Computed values

r²SCAN + Boltzmann transport with a constant relaxation time run on TlCu2Te2 [I4/mmm], r2SCAN structure (remark: this method missed its lab check on Hall coefficients for a constant mean free path; the mean Hall coefficient's sign depends on the scattering that is assumed; so anisotropic that a polycrystal's value can lie far from the mean) finished: ordinary Hall effect (OHE) coefficient in a weak a-axis magnetic field at 295 K (negative for electrons) = -2.65 ×10⁻¹⁰ m³/C, normal Hall coefficient at 295 K in a weak magnetic field parallel to c (negative for n-type conduction) = 2.50 ×10⁻¹⁰ m³/C, orientationally averaged weak-field ordinary Hall coefficient at 295 K = -0.934 ×10⁻¹⁰ m³/C
PBEsol + Boltzmann transport with a constant relaxation time run on tetragonal Hf₂Ni₂Sn [P4₂/mnm], r2SCAN structure (remark: the same calculation in r2SCAN missed its lab check on Hall coefficients for a constant mean free path; the mean Hall coefficient's sign depends on the scattering that is assumed) finished: ordinary Hall effect (OHE) coefficient in a weak a-axis magnetic field at 295 K (negative for electrons) = 0.734 ×10⁻¹⁰ m³/C, normal Hall coefficient at 295 K in a weak magnetic field parallel to c (negative for n-type conduction) = 9.23 ×10⁻¹⁰ m³/C, orientationally averaged weak-field ordinary Hall coefficient at 295 K = 3.56 ×10⁻¹⁰ m³/C
PBEsol + Boltzmann transport with a constant mean free path run on cubic ScCu₄Sn [F4̄3m], r2SCAN structure (remark: the same calculation in r2SCAN missed its lab check; the lattice has imaginary phonons at 295 K in one or more functionals) finished: ordinary low-field Hall coefficient RH at 295 K (negative for electrons) = -2.56 ×10⁻¹⁰ m³/C
r²SCAN + spin-orbit coupling + Boltzmann transport with a constant mean free path run on hexagonal Mg₃Ir [P6₃cm], r2SCAN structure (remark: the same calculation in r2SCAN missed its lab check; the mean Hall coefficient's sign depends on the scattering that is assumed) finished: ordinary Hall effect (OHE) coefficient in a weak a-axis magnetic field at 295 K (negative for electrons) = -0.112 ×10⁻¹⁰ m³/C, normal Hall coefficient at 295 K in a weak magnetic field parallel to c (negative for n-type conduction) = 1.14 ×10⁻¹⁰ m³/C, orientationally averaged weak-field ordinary Hall coefficient at 295 K = 0.306 ×10⁻¹⁰ m³/C
LAK + Boltzmann transport with a constant relaxation time run on hexagonal PdBi [P6₃/mmc], r2SCAN structure (remark: the same calculation in r2SCAN missed its lab check on Hall coefficients for a constant mean free path) finished: ordinary Hall effect (OHE) coefficient in a weak a-axis magnetic field at 295 K (negative for electrons) = -0.898 ×10⁻¹⁰ m³/C, normal Hall coefficient at 295 K in a weak magnetic field parallel to c (negative for n-type conduction) = -1.62 ×10⁻¹⁰ m³/C, orientationally averaged weak-field ordinary Hall coefficient at 295 K = -1.14 ×10⁻¹⁰ m³/C
r²SCAN + spin-orbit coupling + Boltzmann transport with a constant relaxation time run on tetragonal Mg₂Ir₅B₂As [P4/mbm], r2SCAN structure (remark: the same calculation in r2SCAN missed its lab check on Hall coefficients for a constant mean free path; may not be converged; so anisotropic that a polycrystal's value can lie far from the mean) finished: ordinary Hall effect (OHE) coefficient in a weak a-axis magnetic field at 295 K (negative for electrons) = 0.504 ×10⁻¹⁰ m³/C, normal Hall coefficient at 295 K in a weak magnetic field parallel to c (negative for n-type conduction) = -8.96 ×10⁻¹⁰ m³/C, orientationally averaged weak-field ordinary Hall coefficient at 295 K = -2.65 ×10⁻¹⁰ m³/C
HSE06 + Boltzmann transport with a constant mean free path run on orthorhombic TaNi₂TeSe [Pnma], r2SCAN structure, axes b < a < c (remark: the same calculation in r2SCAN missed its lab check; without dispersion, so weakly bound layers or chains may lie too far apart; a component's sign depends on the scattering that is assumed; so anisotropic that a polycrystal's value can lie far from the mean; numerically unsure, as it hardly conducts in one direction) finished: ordinary Hall effect (OHE) coefficient in a weak a-axis magnetic field at 295 K (negative for electrons) = 4.27 ×10⁻¹⁰ m³/C, 295 K ordinary Hall coeff. (low field, B along b, − for electrons, + for holes) = 0.225 ×10⁻¹⁰ m³/C, normal Hall coefficient at 295 K in a weak magnetic field parallel to c (negative for n-type conduction) = 4.25 ×10⁻¹⁰ m³/C, orientationally averaged weak-field ordinary Hall coefficient at 295 K = 2.92 ×10⁻¹⁰ m³/C
PBEsol + Boltzmann transport with a constant relaxation time run on Sc3RuC4 [Immm], r2SCAN structure, axes a < b < c (remark: the same calculation in r2SCAN missed its lab check on Hall coefficients for a constant mean free path; the lattice has imaginary phonons at 295 K in one or more functionals; the mean Hall coefficient's sign depends on the scattering that is assumed; so anisotropic that a polycrystal's value can lie far from the mean) finished: ordinary Hall effect (OHE) coefficient in a weak a-axis magnetic field at 295 K (negative for electrons) = 4.06 ×10⁻¹⁰ m³/C, 295 K ordinary Hall coeff. (low field, B along b, − for electrons, + for holes) = 2.89 ×10⁻¹⁰ m³/C, normal Hall coefficient at 295 K in a weak magnetic field parallel to c (negative for n-type conduction) = 1.02 ×10⁻¹⁰ m³/C, orientationally averaged weak-field ordinary Hall coefficient at 295 K = 2.65 ×10⁻¹⁰ m³/C
LAK + Boltzmann transport with a constant relaxation time run on hexagonal LaRh₃Ga₂ [P6/mmm], r2SCAN structure (remark: the same calculation in r2SCAN missed its lab check on Hall coefficients for a constant mean free path; may not be converged; so anisotropic that a polycrystal's value can lie far from the mean) finished: ordinary Hall effect (OHE) coefficient in a weak a-axis magnetic field at 295 K (negative for electrons) = -0.205 ×10⁻¹⁰ m³/C, normal Hall coefficient at 295 K in a weak magnetic field parallel to c (negative for n-type conduction) = 11.3 ×10⁻¹⁰ m³/C, orientationally averaged weak-field ordinary Hall coefficient at 295 K = 3.65 ×10⁻¹⁰ m³/C
PBEsol + Boltzmann transport with a constant relaxation time run on orthorhombic NiSi [Pmmn], r2SCAN structure, axes a < b < c (remark: the same calculation in r2SCAN missed its lab check on Hall coefficients for a constant mean free path; the mean Hall coefficient's sign depends on the scattering that is assumed) finished: ordinary Hall effect (OHE) coefficient in a weak a-axis magnetic field at 295 K (negative for electrons) = 2.43 ×10⁻¹⁰ m³/C, 295 K ordinary Hall coeff. (low field, B along b, − for electrons, + for holes) = -0.849 ×10⁻¹⁰ m³/C, normal Hall coefficient at 295 K in a weak magnetic field parallel to c (negative for n-type conduction) = 1.49 ×10⁻¹⁰ m³/C, orientationally averaged weak-field ordinary Hall coefficient at 295 K = 1.02 ×10⁻¹⁰ m³/C
r²SCAN + Boltzmann transport with a constant relaxation time run on hexagonal ZrMoP [P6̄2m], r2SCAN structure (remark: this method missed its lab check on Hall coefficients for a constant mean free path; the mean Hall coefficient's sign depends on the scattering that is assumed; so anisotropic that a polycrystal's value can lie far from the mean) finished: ordinary Hall effect (OHE) coefficient in a weak a-axis magnetic field at 295 K (negative for electrons) = 0.979 ×10⁻¹⁰ m³/C, normal Hall coefficient at 295 K in a weak magnetic field parallel to c (negative for n-type conduction) = -6.20 ×10⁻¹⁰ m³/C, orientationally averaged weak-field ordinary Hall coefficient at 295 K = -1.41 ×10⁻¹⁰ m³/C
HSE06 + Boltzmann transport with a constant mean free path run on LaPdAs [P63/mmc], r2SCAN structure (remark: the same calculation in r2SCAN missed its lab check; its Fermi surface is small, so slight doping could change this greatly; the mean Hall coefficient's sign depends on the scattering that is assumed; so anisotropic that a polycrystal's value can lie far from the mean) finished: ordinary Hall effect (OHE) coefficient in a weak a-axis magnetic field at 295 K (negative for electrons) = 9.81 ×10⁻¹⁰ m³/C, normal Hall coefficient at 295 K in a weak magnetic field parallel to c (negative for n-type conduction) = -29.3 ×10⁻¹⁰ m³/C, orientationally averaged weak-field ordinary Hall coefficient at 295 K = -3.22 ×10⁻¹⁰ m³/C
PBEsol + Boltzmann transport with a constant mean free path run on Heusler Au2ZrIn [Fm-3m], r2SCAN structure (remark: the same calculation in r2SCAN missed its lab check) finished: ordinary low-field Hall coefficient RH at 295 K (negative for electrons) = -4.43 ×10⁻¹⁰ m³/C
LAK + Boltzmann transport with a constant relaxation time run on LaRh3B2 [P6/mmm], r2SCAN structure (remark: the same calculation in r2SCAN missed its lab check on Hall coefficients for a constant mean free path; so anisotropic that a polycrystal's value can lie far from the mean) finished: ordinary Hall effect (OHE) coefficient in a weak a-axis magnetic field at 295 K (negative for electrons) = 2.54 ×10⁻¹⁰ m³/C, normal Hall coefficient at 295 K in a weak magnetic field parallel to c (negative for n-type conduction) = 9.52 ×10⁻¹⁰ m³/C, orientationally averaged weak-field ordinary Hall coefficient at 295 K = 4.87 ×10⁻¹⁰ m³/C
LAK + Boltzmann transport with a constant mean free path run on tetragonal Nb₃Ga₂ [P4/mbm], r2SCAN structure (remark: the same calculation in r2SCAN missed its lab check; so anisotropic that a polycrystal's value can lie far from the mean) finished: ordinary Hall effect (OHE) coefficient in a weak a-axis magnetic field at 295 K (negative for electrons) = 6.26 ×10⁻¹⁰ m³/C, normal Hall coefficient at 295 K in a weak magnetic field parallel to c (negative for n-type conduction) = -3.54 ×10⁻¹⁰ m³/C, orientationally averaged weak-field ordinary Hall coefficient at 295 K = 2.99 ×10⁻¹⁰ m³/C
HSE06 + Boltzmann transport with a constant relaxation time run on Bi9I2 [P21/m], r2SCAN structure, axes b < a < c (remark: the same calculation in r2SCAN missed its lab check on Hall coefficients for a constant mean free path; without dispersion, so weakly bound layers or chains may lie too far apart; the mean Hall coefficient's sign depends on the scattering that is assumed; so anisotropic that a polycrystal's value can lie far from the mean) finished: orientationally averaged weak-field ordinary Hall coefficient at 295 K = -8.95 ×10⁻¹⁰ m³/C
LAK + Boltzmann transport with a constant relaxation time run on rocksalt YP [Fm3̄m], r2SCAN structure (remark: the same calculation in r2SCAN missed its lab check on Hall coefficients for a constant mean free path; its Fermi surface is small, so slight doping could change this greatly) finished: ordinary low-field Hall coefficient RH at 295 K (negative for electrons) = -57.6 ×10⁻¹⁰ m³/C
PBEsol + Boltzmann transport with a constant relaxation time run on hexagonal SrAlSi [P6̄m2], r2SCAN structure (remark: the same calculation in r2SCAN missed its lab check on Hall coefficients for a constant mean free path; the mean Hall coefficient's sign depends on the scattering that is assumed) finished: ordinary Hall effect (OHE) coefficient in a weak a-axis magnetic field at 295 K (negative for electrons) = 0.587 ×10⁻¹⁰ m³/C, normal Hall coefficient at 295 K in a weak magnetic field parallel to c (negative for n-type conduction) = -0.386 ×10⁻¹⁰ m³/C, orientationally averaged weak-field ordinary Hall coefficient at 295 K = 0.263 ×10⁻¹⁰ m³/C
PBEsol + Boltzmann transport with a constant mean free path run on rhombohedral PtTe [R3̄m], r2SCAN structure (remark: the same calculation in r2SCAN missed its lab check; without dispersion, so weakly bound layers or chains may lie too far apart) finished: ordinary Hall effect (OHE) coefficient in a weak a-axis magnetic field at 295 K (negative for electrons) = 1.56 ×10⁻¹⁰ m³/C, normal Hall coefficient at 295 K in a weak magnetic field parallel to c (negative for n-type conduction) = 2.06 ×10⁻¹⁰ m³/C, orientationally averaged weak-field ordinary Hall coefficient at 295 K = 1.73 ×10⁻¹⁰ m³/C
r²SCAN + Boltzmann transport with a constant mean free path run on hexagonal Mg₃Pt [P6₃/mmc], r2SCAN structure (remark: this method missed its lab check; a component's sign depends on the scattering that is assumed; the bands' parts of the mean Hall coefficient nearly cancel, so unequal scattering could change even its sign) finished: ordinary Hall effect (OHE) coefficient in a weak a-axis magnetic field at 295 K (negative for electrons) = -0.357 ×10⁻¹⁰ m³/C, normal Hall coefficient at 295 K in a weak magnetic field parallel to c (negative for n-type conduction) = 1.22 ×10⁻¹⁰ m³/C, orientationally averaged weak-field ordinary Hall coefficient at 295 K = 0.170 ×10⁻¹⁰ m³/C
HSE06 + Boltzmann transport with a constant mean free path run on cubic InTe [Fm3̄m], r2SCAN structure (remark: the same calculation in r2SCAN missed its lab check; without dispersion, so weakly bound layers or chains may lie too far apart) finished: ordinary low-field Hall coefficient RH at 295 K (negative for electrons) = -3.66 ×10⁻¹⁰ m³/C
LAK + Boltzmann transport with a constant mean free path run on tetragonal Pt₃Ga [I4/mcm], r2SCAN structure (remark: the same calculation in r2SCAN missed its lab check; the lattice has imaginary phonons at 295 K in one or more functionals; the mean Hall coefficient's sign depends on the scattering that is assumed) finished: ordinary Hall effect (OHE) coefficient in a weak a-axis magnetic field at 295 K (negative for electrons) = -0.780 ×10⁻¹⁰ m³/C, normal Hall coefficient at 295 K in a weak magnetic field parallel to c (negative for n-type conduction) = 0.043 ×10⁻¹⁰ m³/C, orientationally averaged weak-field ordinary Hall coefficient at 295 K = -0.506 ×10⁻¹⁰ m³/C
r²SCAN + Boltzmann transport with a constant mean free path run on Ti2GeC MAX phase [P63/mmc], r2SCAN structure (remark: this method missed its lab check; a component's sign depends on the scattering that is assumed) finished: ordinary Hall effect (OHE) coefficient in a weak a-axis magnetic field at 295 K (negative for electrons) = -1.61 ×10⁻¹⁰ m³/C, normal Hall coefficient at 295 K in a weak magnetic field parallel to c (negative for n-type conduction) = -2.02 ×10⁻¹⁰ m³/C, orientationally averaged weak-field ordinary Hall coefficient at 295 K = -1.75 ×10⁻¹⁰ m³/C
r²SCAN + Boltzmann transport with a constant relaxation time run on monoclinic Zr₂Ni₇ [C2/m], r2SCAN structure, axes a < c < b (remark: this method missed its lab check on Hall coefficients for a constant mean free path) finished: orientationally averaged weak-field ordinary Hall coefficient at 295 K = 2.32 ×10⁻¹⁰ m³/C
HSE06 + Boltzmann transport with a constant mean free path run on tetragonal Pt₅ZnP [P4/mmm], r2SCAN structure (remark: the same calculation in r2SCAN missed its lab check) finished: ordinary Hall effect (OHE) coefficient in a weak a-axis magnetic field at 295 K (negative for electrons) = 5.10 ×10⁻¹⁰ m³/C, normal Hall coefficient at 295 K in a weak magnetic field parallel to c (negative for n-type conduction) = 1.66 ×10⁻¹⁰ m³/C, orientationally averaged weak-field ordinary Hall coefficient at 295 K = 3.95 ×10⁻¹⁰ m³/C
PBEsol + Boltzmann transport with a constant relaxation time run on trigonal MoNiP₈ [P3̄1c], r2SCAN structure (remark: the same calculation in r2SCAN missed its lab check on Hall coefficients for a constant mean free path; the mean Hall coefficient's sign depends on the scattering that is assumed) finished: ordinary Hall effect (OHE) coefficient in a weak a-axis magnetic field at 295 K (negative for electrons) = -29.5 ×10⁻¹⁰ m³/C, normal Hall coefficient at 295 K in a weak magnetic field parallel to c (negative for n-type conduction) = -26.6 ×10⁻¹⁰ m³/C, orientationally averaged weak-field ordinary Hall coefficient at 295 K = -28.5 ×10⁻¹⁰ m³/C
HSE06 + Boltzmann transport with a constant mean free path run on sudburyite (PdSb) [P63/mmc], r2SCAN structure (remark: the same calculation in r2SCAN missed its lab check) finished: ordinary Hall effect (OHE) coefficient in a weak a-axis magnetic field at 295 K (negative for electrons) = -0.404 ×10⁻¹⁰ m³/C, normal Hall coefficient at 295 K in a weak magnetic field parallel to c (negative for n-type conduction) = -2.06 ×10⁻¹⁰ m³/C, orientationally averaged weak-field ordinary Hall coefficient at 295 K = -0.954 ×10⁻¹⁰ m³/C
HSE06 + Boltzmann transport with a constant relaxation time run on SrNi2Sb2 [I4/mmm], r2SCAN structure (remark: the same calculation in r2SCAN missed its lab check on Hall coefficients for a constant mean free path) finished: ordinary Hall effect (OHE) coefficient in a weak a-axis magnetic field at 295 K (negative for electrons) = 2.26 ×10⁻¹⁰ m³/C, normal Hall coefficient at 295 K in a weak magnetic field parallel to c (negative for n-type conduction) = -0.585 ×10⁻¹⁰ m³/C, orientationally averaged weak-field ordinary Hall coefficient at 295 K = 1.31 ×10⁻¹⁰ m³/C
r²SCAN + Boltzmann transport with a constant relaxation time run on TiNiAs [Pnma], r2SCAN structure, axes b < a < c (remark: this method missed its lab check on Hall coefficients for a constant mean free path; a component's sign depends on the scattering that is assumed) finished: ordinary Hall effect (OHE) coefficient in a weak a-axis magnetic field at 295 K (negative for electrons) = 0.652 ×10⁻¹⁰ m³/C, 295 K ordinary Hall coeff. (low field, B along b, − for electrons, + for holes) = -0.133 ×10⁻¹⁰ m³/C, normal Hall coefficient at 295 K in a weak magnetic field parallel to c (negative for n-type conduction) = 3.31 ×10⁻¹⁰ m³/C, orientationally averaged weak-field ordinary Hall coefficient at 295 K = 1.28 ×10⁻¹⁰ m³/C
r²SCAN + spin-orbit coupling + Boltzmann transport with a constant mean free path run on tetragonal LaNi₂Sn₂ [I4/mmm], r2SCAN structure (remark: the same calculation in r2SCAN missed its lab check) finished: ordinary Hall effect (OHE) coefficient in a weak a-axis magnetic field at 295 K (negative for electrons) = 2.42 ×10⁻¹⁰ m³/C, normal Hall coefficient at 295 K in a weak magnetic field parallel to c (negative for n-type conduction) = -0.093 ×10⁻¹⁰ m³/C, orientationally averaged weak-field ordinary Hall coefficient at 295 K = 1.58 ×10⁻¹⁰ m³/C
LAK + Boltzmann transport with a constant mean free path run on tetragonal Zr₄NiP [P4/mcc], r2SCAN structure (remark: the same calculation in r2SCAN missed its lab check) finished: ordinary Hall effect (OHE) coefficient in a weak a-axis magnetic field at 295 K (negative for electrons) = 4.02 ×10⁻¹⁰ m³/C, normal Hall coefficient at 295 K in a weak magnetic field parallel to c (negative for n-type conduction) = -6.65 ×10⁻¹⁰ m³/C, orientationally averaged weak-field ordinary Hall coefficient at 295 K = 0.463 ×10⁻¹⁰ m³/C
PBEsol + Boltzmann transport with a constant relaxation time run on fluorite-type LuH₂, r2SCAN structure (remark: the same calculation in r2SCAN missed its lab check on Hall coefficients for a constant mean free path) finished: ordinary low-field Hall coefficient RH at 295 K (negative for electrons) = 0.016 ×10⁻¹⁰ m³/C